At the r2SCAN+rVV10 level, Pt(111) with adsorbed CH4 and no other surface species or termination layer (undissociated, 0.94 molecules/nm²) shows a closest nonbonded contact between adsorbate H and surface Pt of 2.90 Å and a largest C-H bond length change, adsorbed minus free molecule of 0.005 Å.